DFT results

When the initial uptake of tetrakis(dimethylamido)hafnium after the inhibitor (dimethylamino)trimethylsilane (100 Pa; a layer with a one-molecule gap in each cell wherever it stays) on bare W(110) vs. β-Si3N4(0001) (6.0 nm⁻² OH, 6.0 nm⁻² NH) (precursor pressure at the surface 10 Pa) is calculated with transition-state theory on rev-vdW-DF2//r2SCAN+rVV10 (no better than guessing on published processes) (remark: this method missed its lab check on sticking probabilities; first steps on ideal surfaces, not a film's selectivity; the slab has a lower form; this approach missed its lab check on selectivity; uptake on W(110) may be too high; uptake on hydroxylated Si3N4 is rough), the log10 of the uptake rate on W(110) over that on hydroxylated Si3N4 (150 °C) is 0.0, the log10 of the uptake rate on W(110) over that on hydroxylated Si3N4 (250 °C) is 0.0 and the log10 of the uptake rate on W(110) over that on hydroxylated Si3N4 (350 °C) is 0.0.